1. W2MnB4 (Immm): r²SCAN with spin-orbit coupling, self-consistent self-consistent r2SCAN magnetocrystalline anisotropy constant K 1.48 MJ/m³, self-consistent r2SCAN magnetic anisotropy energy per magnetic atom 0.614 meV